Calculated properties

Within a collision-limit estimate on ωB97M-V//PBE0-D3(BJ), the gas-phase reaction Mg(SiH3)2 → Mg(SiH3) + SiH3 (remark: not checked against measurements) is found to have a log₁₀ of the upper-bound high-pressure-limit rate coefficient in s⁻¹ at 400 °C of -1.8.
Within r2SCAN+rVV10, RuO4 adsorbed on Ge(100)-(2×1), with one H on each dimer atom (coverage 0.78 per nm², intact) (remark: not checked against measurements; the gap nearly closes, so it's sensitive to the cell and method; at best metastable, as a reacted form is lower in r2SCAN+rVV10) is found to have an E_slab+ads − E_slab − E_ads,free of -0.59 eV.
Within PBEsol on r2SCAN geometries, vacancy-mediated Os diffusion in Mo₂C (Pbcn) (on Mo's site, paired with a vacancy of Mo, axes a < c < b) (remark: not checked against measurements; activation energies built on it missed their lab check) is found to have a barrier to migration parallel to the (010) plane of 2.83 eV, an upper limit on the migration energy for diffusion in all three dimensions of 3.04 eV and a highest transition-state energy among the impurity hops, referenced to the ground-state impurity–vacancy complex of 2.59 eV.
An O atom (bonded to 2 In and 2 Zn at 2.03 to 2.20 Å) in non-crystalline In–Ga–Zn oxide with [In]:[Ga]:[Zn] = 5:1:6 (defect-free, quenched sample 6) was studied in HSE06 on r2SCAN geometries (remark: such values missed their lab check; a learned potential made the glass), where its ¹⁷O NMR quadrupolar coupling parameter C_Q equals -1.08 MHz.
A surface Ru atom (bonded to 9 Ru, and to 2 C of the adsorbate; 0.1 Å above the adsorbate-free surface's top heavy atom) beside reacted Ru(EtCp)2 (rearranged) on adsorbate-free Ru(0001) (coverage 0.99 per nm²) was studied in r2SCAN ΔSCF on r2SCAN+rVV10 geometries (remark: its lab check passed, but had no case like this; other products may be lower), where its Ru 3d5/2 binding energy (referenced to the Fermi level, calibrated to one measured line) equals 279.69 eV, its Ru 3d5/2 core-level shift with respect to the substrate line equals -0.30 eV, its ΔBE_initial(Ru 3d5/2) vs. substrate peak equals -0.29 eV and its final-state contribution to the Ru 3d5/2 core-level shift relative to the substrate peak equals -0.01 eV.
Within PBEsol, the Σ9 (221)[1-10] symmetric tilt grain boundary in fcc Cu (pulled along its normal at 0 K with the lateral lattice held, 40-site bicrystal 2.5 Å across at its narrowest with boundaries 12 Å apart, 450 eV cutoff, strain counted from the clean bicrystal's length, tension positive) is found to have a σnn(ε = 0%) of 0.3 GPa, a σnn(ε = 3%) of 6.2 GPa, a σnn(ε = 6%) of 10.5 GPa, a σnn(ε = 9%) of 13.8 GPa, a σnn(ε = 12%) of 16.4 GPa and a σnn(ε = 12.75%) of 12.8 GPa.
gaseous RhI (name: rhodium monoiodide) was studied in binary-encounter-Bethe (BEB) theory on G0W0 levels//ωB97X-D3(BJ) (remark: not checked against measurements), where its Maxwellian electron-impact ionization rate coefficient at Te = 2 eV equals 1e-15 m³/s, its Maxwellian electron-impact ionization rate coefficient at Te = 3 eV equals 6.3e-15 m³/s, its Maxwellian electron-impact ionization rate coefficient at Te = 5 eV equals 3e-14 m³/s and its Maxwellian electron-impact ionization rate coefficient at Te = 10 eV equals 1.2e-13 m³/s.
The reaction SiH2Cl* → SiH2* + Cl* (decomposition of an adsorbed fragment; the group's Cl moves to a surface Si atom that is three or more bonds from its site, and its Si atom bonds to a surface Si atom that is two bonds from its site) at the two atoms of one dimer (Si-SiH2Cl and Si-Cl) on otherwise clean Si(001)-2×1, strained by +3.0% in its plane (2.51 nm² cell) was studied in transition-state theory on rev-vdW-DF2//r2SCAN+rVV10 (remark: r2SCAN+rVV10 missed its lab check on barriers; a bare dimer is flat rather than buckled in some state; on this stretched face a flat dimer may be lower; the path was followed in a higher electronic state; the reference surface relaxed to a lower form), where its log10[k(400 °C)/s⁻¹] equals 7.0, its log10[k(600 °C)/s⁻¹] equals 8.2, its log10[k(800 °C)/s⁻¹] equals 8.9 and its log10[k(1000 °C)/s⁻¹] equals 9.4.
Within HSE06, Ca on Hf's site next to interstitial F in monoclinic HfO2 (P21/c) (net spin 1 μB at charge -2 and 0 μB at charge -3, in a metastable form at charge -2) (remark: one charge is never the lowest (negative U); from an extrapolated curve; such values missed their lab check) is found to have a reorganisation energy λ for q = -2, starting at the q = -3 equilibrium geometry of 1.47 eV and a Huang-Rhys parameter for charge state -2, from the relaxed geometry of charge state -3 of 43.
The reaction Ga(NMe3)2* + 3 F* → Ga vacancy + GaF3(NMe3)2(g) at a top Ga atom (originally bonded to 5 F) on (011̄2) GaF₃ at the fivefold site (2.01 nm² cell) was studied in r2SCAN+rVV10 (remark: not checked against measurements; a state may be metastable), where its ΔE_des of the etch product equals 2.90 eV.
An Ir-on-Zr substitution in monoclinic ZrO₂ (P2₁/c) (charge 0, spin 1/2, about C1 symmetry, nucleus: Zr with 7 O at 2.06 to 2.32 Å, 3.36 Å from the atom with the most spin) was studied in HSE06 (remark: hardly checked against measurements for such a metal; the isotropic part is numerically unsure by about 3 MHz; the isotropic part lacks core polarization), where its ⁹¹Zr isotropic hyperfine coupling constant equals -10.7 MHz.
Within r2SCAN+rVV10 with HSE06 band edges, a Mg-on-Pb substitution in rock-salt PbSe (remark: this method missed its lab check) is found to have a sole stable charge state of 0.00 e.